Q: What does r²SCAN on r²SCAN+rVV10 geometries give for an O atom (bonded to Ru, and to O and Hf of the surface) of intact adsorbed RuO4 on clean m-HfO2(001) (coverage 0.95 per nm²) (remark: the surface is metastable, as it has a lower form; a bond of the surface opens)?
A: The Bader charge on O in the ground state is -0.53 e.